DFT results

HISS predicts that NiCo in Pm-3m, No. 221 has a net magnetization of 1.35 μB per atom. Measurements on Co0.5Ni0.5 (alloy, fcc, Fm-3m) find a saturation moment per atom of 1.173 μB (298 K).
LDA+SOC gives HgV3 in Pm-3n, No. 223 a net magnetization of 0.24 μB per atom.
HSE06 hybrid DFT predicts that MoFr2OCl5 in I4mm, No. 107 has a net magnetization of 0.11 μB per atom.
HSE06 hybrid DFT gives Nb5Fe in P4/mmm a net magnetization of 0.08 μB per atom.
rVV10 gives Ti2VHfS8 in P3m1, No. 156 (on the lattice of HfZrTi2S8) a net magnetization of 0.09 μB per atom.
B1WC gives GeCu2O4 in C2/c a net magnetization of 0.00 μB per atom.
DFT-LDA predicts that IrCoCuAl3 in P4mm has a net magnetization of 0.03 μB per atom.
r²SCAN+rVV10 predicts that Au5Fe in Cmmm, No. 65 has a net magnetization of 0.56 μB per atom.
HSE06 hybrid DFT gives Cs2MoF5 in P4/mmm (-1.5% biaxial strain in the (001) plane) (remark: not the ground state) a net magnetization of 0.38 μB per atom.
PBEsol+SOC gives Mg3Nd in Fm-3m a net magnetization of 0.89 μB per atom.
r²SCAN+D3(BJ) gives V4S5Te3 in P3m1 a net magnetization of 0.37 μB per atom.
PBEsol+SOC gives Ni8Ga in I4/mmm a net magnetization of 0.32 μB per atom.
r2SCAN meta-GGA predicts that InMn in P6/mmm, No. 191 (+2% uniaxial strain along [11-20]) has a net magnetization of 1.84 μB per atom.
DFT (PBEsol) gives Cr4MnCaSe8 in F-43m, No. 216 (+1% uniaxial strain along [111]) a net magnetization of 1.21 μB per atom.
HSE06 hybrid DFT gives Cs2KMoBrF5 in I4mm (-1.5% biaxial strain in the (001) plane) a net magnetization of 0.30 μB per atom.
r2SCAN meta-GGA predicts that Ga3Co6Nb2Ti in Immm, No. 71 has a net magnetization of 0.42 μB per atom.